Calculated properties

At the r²SCAN level, V at an Zr site in a-Ru₅₀Zr₅₀ (averaged over sites) (remark: a learned potential made the glass) shows a V Bader charge of 0.90 e, a volume of the Bader basin of V of 12.1 Å³, an atomic magnetic moment of V of 0.2 Bohr magnetons and a NN distance around V of 2.26 Å.

At the r2SCAN on HSE06 geometries level, the F-Ga pair (FO–GaHf) in ordered Hf₀.₅Zr₀.₅O₂ (Pc) (polar orthorhombic phase, Hf and Zr in alternate (001) planes, charge +1, spin 1/2, on the O site with 2 Hf and 1 Zr at a mean 2.11 Å, about C1 symmetry, nucleus: O with 1 Hf at 2.05 Å and 2 Zr at 2.05 to 2.17 Å, 2.76 Å from the atom with the most spin) (remark: a lower, rearranged state exists; in a test radical the isotropic part was over 25% off the all-electron value) shows an isotropic ¹⁷O HFCC of -8.99 MHz and an anisotropic part b of the ¹⁷O hyperfine interaction (A∥ = a_iso + 2b) of -7.04 MHz.

According to binary-encounter-Bethe (BEB) theory on G0W0 levels//ωB97X-D3(BJ), gaseous HfBr(NMe2)3 (name: bromotris(dimethylamido)hafnium) (remark: not checked against measurements) has an electron-impact TICS at 70 eV of 35.3 Å², an electron-impact TICS at 100 eV of 34.0 Å², an electron-impact TICS at 200 eV of 26.6 Å², an electron-impact TICS at 500 eV of 15.4 Å² and an electron-impact TICS at 1000 eV of 9.31 Å².

According to r2SCAN+rVV10, a single Fe atom adsorbed on bare Si(100) in the p(2×2) asymmetric-dimer reconstruction (unreacted with the surface) (remark: this method missed its lab check; an atom lies within the surface; the intact adatom is only metastable) has an adatom binding energy E_b, free-atom reference (positive = bound) of 3.72 eV.

According to r2SCAN on r2SCAN+rVV10 geometries, an N atom (bonded to 5 Ta of the surface) of reacted NF3 (split into N (on Ta) and 3 × F (on Ta)) on uncovered (110) face of tantalum (surface coverage 0.81 nm⁻²) (remark: other products may be lower) has a ground-state Bader charge of N of -1.70 e, a final-state partial charge on N from Bader analysis, including the charge of the core hole of -1.40 e and a Bader electrons gained by the adsorbate upon core-hole creation (overestimates the charge transfer) of 0.70.

According to RPBE on r2SCAN geometries, the recoil ejection of O from the surface of fluorinated m-ZrO₂(-111) slab with F coverage of 18.0 nm⁻² (O bound to the surface by 3 O-Zr bonds and 1.89 Å lower than the top atom of the slab, kicked 50° off the outward normal along a random unobstructed azimuth, 1.33 nm² lateral cell, 0 K) (remark: not checked against measurements) has an energy cost of removing a neutral oxygen atom with all atomic positions fixed of 8.74 eV.

According to HISS, a near-interfacial C DB (three back bonds to Si) with added H in model 4 of a stack of SiO₂ on {0001}-oriented 4H-SiC (0.9 Å from the SiO₂/4H-SiC(000-1) C-face interface (interface 2), on the 4H-SiC side) (remark: one site in one model; a lower structure may be missing; the same calculation in HSE06 missed its lab check) has a ΔE_r for passivation at E_F = (E_c + E_v)/2 of 4H-SiC (atoms exchanged with H₂ molecules, negative = exothermic) of -2.18 eV.

At the rev-vdW-DF2 level, the band of the antisymmetric C-H stretch of CH3 bonded to Si (6 modes per cell) at the reacting site before the step O-SiMe3* + SiH(NMe2)3 → O-SiH(NMe2)2* + SiMe3(NMe2) (earlier: SiMe3(NMe2) binds at O-H and loses NMe2 as HNMe2) on SiO₂(101) (α-cristobalite, 4.9 single silanols/nm²) (A_cell = 1.6 nm²) (remark: such values missed their lab check in r2SCAN+rVV10) shows an intensity-weighted average harmonic wavenumber of 3010 cm-1.

At the r2SCAN+rVV10 + transition-state theory with a kT/h prefactor level, a regular Si-Si bond near the SiO₂/Si(001) interface (model 2) (1.9 Å into the Si from interface 1, total charge 0, reaction: Si-Si + HCl → Si-Cl + H-Si) (remark: one path at one site in one model; not checked against measurements) shows a log10 of the ZPE-corrected forward rate constant in s⁻¹ at 125 °C of 3.8, a log10 of the ZPE-corrected forward rate constant in s⁻¹ at 400 °C of 7.7, a log10 k_−1 (k_−1 in s⁻¹, reverse step, ZPE-corrected) at 125 °C of -2.8 and a log10 k_−1 (k_−1 in s⁻¹, reverse step, ZPE-corrected) at 400 °C of 3.8.

According to r²SCAN, the recoil ejection of Br from the surface of reconstructed bare monoclinic HfO₂(001) with 0.9 nm⁻² of O sites then each taken by 2 Br (Br bonded to 3 Hf atoms of the slab and 0.69 Å lower than the highest atom, initial velocity along the outward normal, 1.06 nm² supercell, T = 0 K) has a pre-kick mean Br-Hf bond length to the surface of 3.05 Å, a Bader partial charge on the recoil bromine atom before it is kicked of -0.65 e and a mean Bader charge on the bonded Hf neighbors before the kick of 2.52 e.

According to RPBE//rev-vdW-DF2, the reaction Si(CH3)(N(C(CH3)(NCH3))(CH3))* → Me-amd* + SiCH3* on Co(0001) (Me-amd: N,N'-dimethylacetamidinate) (remark: not checked against measurements) has a surface reaction energy ΔE, each adsorbate in its own cell of -0.19 eV.

According to r²SCAN, H migration by the interstitial mechanism in Ti5Si3 (P63/mcm) (at the highest saddle for diffusion along [001], H next to 3 Ti) has a minimum H-Ti distance of 1.84 Å, a separation of the hydrogen atom from the closest ideal H-neighboring titanium lattice site of 1.86 Å and a hydrogen hopping distance of 2.56 Å.

At the r²SCAN level, an O atom (bonded to 1 In, 1 Ga and 2 Zn; 3.12 Å from the defect) at two interstitial H from a split H2 (charge 0; as one H on metal and a hydroxyl; the metals nearest to either H are Zn at 1.6 Å, Ga at 2.4 Å, Zn at 2.5 Å, Ga at 2.6 Å and Zn at 2.7 Å) in low-density a-InGaZnO₄ (ρ = 5.53 g/cm³) (remark: not checked against measurements; a learned potential made the glass; with the core hole its sign may differ) shows an initial-state ΔBE(O 1s) vs. the O mean in the defect-free film of -0.18 eV and an initial-state O 1s core-level shift (CLS) from the same atom's binding energy in the pristine structure of -0.38 eV.

According to ωB97X-D3(BJ), the transition state of the gas-phase protolysis Ta(CH3)3(NH2)Cl + NH3 → Ta(CH3)3(NH2)2 + HCl (singlet path) has a H···Cl separation in the nascent bond of 1.49 Å and a Mayer bond order of the forming H-Cl bond of 0.65.

According to HSE06, Cd on Sn's site in rutile SnO2 (P42/mnm) (net spin 2 μB at charge 0 and 1 μB at charge -1) (remark: such energies were too low in their lab check) has an E_em^vert (e⁻ capture, initial q = 0) of 1.34 eV, an E_abs for electron photoemission to the conduction band from q = -1 (vertical) of 2.52 eV, a vertical photoluminescence energy for hole capture at charge -1 of 0.34 eV and a vertical optical transition energy for hole ionization at q = 0 of 1.52 eV.

At the r2SCAN+rVV10 level, an O dangling bond (back-bonded to two Hf atoms) with added H near the amorphous HfO₂/monolayer WS₂ interface (1.2 Å deep in a-HfO₂, measured from interface 1) (remark: one site in one model; this method missed its lab check) shows an oxygen-hydrogen bond length, charge state 0 of 0.965 Å, a harmonic O-H stretch frequency at charge 0 of 3754 cm-1, a fundamental O-H stretch frequency (anharmonic), charge state 0 of 3576 cm-1, a harmonic O–deuterium stretch wavenumber, q = 0 of 2733 cm-1 and an anharmonic stretch wavenumber of the O-D bond, charge 0 of 2638 cm-1.

At the optB88-vdW//rev-vdW-DF2 level, the reaction Hf(N(CH3)2)* + H* → Hf* + HN(CH3)2* on Hf/N-terminated HfN(100) (remark: this method puts whole depositions too far uphill) shows a surface reaction energy ΔE, each adsorbate in its own cell of 1.45 eV.

According to RPBE on rescaled rev-vdW-DF2 geometries, atomic P on the stepped Ru(10-15) surface (P at its most stable site, 1.0 atoms/nm²) (remark: the same calculation in rev-vdW-DF2 missed its lab check on pure metals) has a phosphorus adsorption energy ΔE_ads referenced to PH₃(g) − 3/2 H₂(g) (negative values are exothermic) of -2.47 eV.

At the PBEsol on rescaled r2SCAN geometries level, a free-standing 1.08 nm diameter [2-1-10] nanowire of NbSi2 (P6222) (30 atoms per repeat, as Nb10Si20) (remark: not checked against measurements; partly reconstructed from the ideal cut) shows an energy per atom relative to the bulk crystal at 0 K of 0.839 eV atom⁻¹ and an excess energy per unit nominal surface area at 0 K of 2.50 J m-2.

According to r²SCAN, a Zn atom (bonded to 3 O and 1 H; to 4 O without the defect; 1.89 Å from the defect) at an O vacancy holding one H (charge +1; as H on metal; the missing O was bonded to 2 Ga and 1 Zn; nearest metals Ga at 1.7 Å, Zn at 2.0 Å, Ga at 2.9 Å, Zn at 3.1 Å and Ga at 3.4 Å) in amorphous gallium-zinc oxide (1:5 Ga:Zn) (remark: not checked against measurements; a learned potential made the glass; without the cell's charged background, about 0.2 eV higher per unit of positive charge; with the core hole its sign may differ) has an initial-state ΔBE(Zn 1s) vs. the Zn mean in the defect-free film of 0.90 eV and an initial-state Zn 1s core-level shift (CLS) from the same atom's binding energy in the pristine structure of 0.70 eV.

At the RPBE level, a 3-atom Fe cluster on bare NiAl(110) (lowest form found, unreacted with the surface) (remark: the same calculation in r2SCAN+rVV10 missed its lab check) shows an E_b/n relative to isolated adatoms (positive = attractive) of 0.34 eV, a ΔE for detaching one adatom to infinite separation on the surface of 0.89 eV, an E_f/atom, referenced to the bulk metal of 1.05 eV and a mean adsorption energy per atom relative to free atoms (positive = exothermic) of 3.22 eV.

According to RPBE-D3//r2SCAN+rVV10, Cl₂ on hydroxylated β-Ga₂O₃(010) (5.8 terminal and 5.8 bridging OH per nm²) (associative (non-dissociative) adsorption at 0.73 nm⁻²) (remark: not checked against measurements) has an E_ads (negative for stable adsorption) of -0.39 eV.

According to DD-PBE0 on HSE06 geometries, Pt at an interstitial site (Ptᵢ) in gallium nitride (GaN) (charge +3, spin 1/2, about C1 symmetry, nucleus: Ga with 4 N at 1.82 to 2.08 Å and 1 Pt at 2.40 Å, 2.4 Å from the atom with the most spin) (remark: this charge is never the stable one; the isotropic part lacks core polarization) has a ⁶⁹Ga isotropic hyperfine coupling of -29.7 MHz and a ⁶⁹Ga anisotropic hyperfine parameter b (A∥ = a + 2b) of 1.27 MHz.

At the r²SCAN level, a Ga atom (bonded to 4 O; 3.81 Å from the defect) at interstitial H (charge -1; as H on metal; nearest metals Ga at 1.5 Å, Zn at 2.1 Å, Ga at 2.5 Å, Ga at 2.8 Å and Ga at 2.9 Å) in amorphous Ga-Zn oxide (Ga:Zn = 5:1) (remark: such values missed their lab check; a learned potential made the glass; usually not the lowest form at this charge; the sign means little, as η is near 1) shows a ⁷¹Ga quadrupole coupling constant (C_Q) of 20.1 MHz and a quadrupolar asymmetry parameter η_Q of 0.96.